First-principles data

Calculations on TlSiSe3 (R-3, No. 148) with HSE06 yield a calculated VBM–CBM gap of 0.57 eV. Calculations on BiRbF4 (Ama2, No. 40) with HSE06 yield a calculated VBM–CBM gap of 6.31 eV. With HSE06, we obtain for SnGa2ZnN4 (I-42m, No. 121) a calculated VBM–CBM gap of 1.94 eV. Calculations on Mo2SiTeSe5 (P2, No. 3) with HSE06 yield a calculated VBM–CBM gap of 1.79 eV.